DFT results

Formula & Symmetry & Case & Theory & Remark & Result \\
\hline
AlInPdBa & R3m, no. 160 & - & HSEsol+SOC & - & electronic DOS in a window of about ±0.2 eV centered on the Fermi energy 0.709 states/eV per atom; ⟨vF⟩ 4.436 10⁵ m/s \\
Au4SrP2 & R-3m, no. 166 & - & r2SCAN meta-GGA & without LO-TO splitting & highest optical phonon frequency at Γ 239 cm⁻¹ \\
Mg4SSe2Te & C2/m & - & DFT-LDA & - & direction-averaged hole mass mh (harmonic mean) 0.486 m_e \\
Pb4SeTe3 & P4/mmm, no. 123 & +1.5% (110) biaxial strain & DFT (PBEsol) & - & computed direct gap Eg,dir 0.288 eV \\
Pb2AgLiI6 & R3, no. 146 & - & r2SCAN meta-GGA & - & frequency of the lowest Γ-point optical mode (negative values denote imaginary frequencies) 30.47 cm⁻¹; average ε∞ 5.503; n_avg (long-wavelength limit, mean over directions) 2.346 \\
ZnLiKTe2 & I-4m2, no. 119 & - & PET-OMAD-S (machine-learned potential) & - & elastic modulus C44 6.34 GPa; ν_VRH 0.293; aggregate compressional wave velocity VP 2.890 km s⁻¹; shear sound speed (polycrystalline) 1.563 km s⁻¹; ΘD (elastic) 171.9 K \\
SrZn2O3 & Immm & - & MACE-MPA-0 (machine-learned potential) & - & frequency of the lowest Γ-point optical mode (negative values denote imaginary frequencies) 86.96 cm⁻¹ \\
B3GaP4 & P3m1 & - & RPA@r2SCAN & - & formation enthalpy -0.30 eV per atom \\
Li2PbGeS3Se & Cm & - & TASK & - & electron effective mass m* 0.46 m_e \\
AgAu2Al & P63/mmc & - & HSE06 hybrid DFT & - & atomic volume 17.9 Å³/atom \\
Cd6Te4SSe & Cm, no. 8 & - & optB88-vdW & doubtful: it includes the strain energy of another functional's geometry & formation enthalpy -0.49 eV per atom \\
GaSb6P2As5 & R3m, no. 160 & - & r2SCAN meta-GGA & - & density ρ 5.205 g/cm3; mean nearest-neighbour distance 2.612 angstrom; cell parameter a 4.825 angstrom; lattice parameter c 58.71 angstrom; ⟨dNN⟩ (Sb site, 4-fold coordination) 2.754 angstrom \\
CdMg2Se2Te & Cmc21, no. 36 & under uniaxial strain of -3% in the [100] direction & r2SCAN meta-GGA & - & computed E_gap 2.35 eV \\
Ta10AgAu & C2/m & - & MACE-MPA-0 (machine-learned potential) & without LO-TO splitting & highest optical phonon frequency at Γ 156 cm⁻¹ \\
AlIn2PSb2 & P3m1, no. 156 & - & PET-OMat-S (machine-learned potential) & - & polycrystalline shear modulus in the Voigt-Reuss-Hill approximation 23.24 GPa; Hill Young's modulus EH 59.47 GPa; elastic modulus C11 78.89 GPa; elastic modulus C12 29.76 GPa; elastic modulus C13 23.53 GPa; elastic modulus C33 93.22 GPa \\
Zn5STe4 & R3m, no. 160 & - & PET-MAD-S 1.6 (machine-learned potential) & - & frequency of the lowest Γ-point optical mode (negative values denote imaginary frequencies) 32.72 cm⁻¹ \\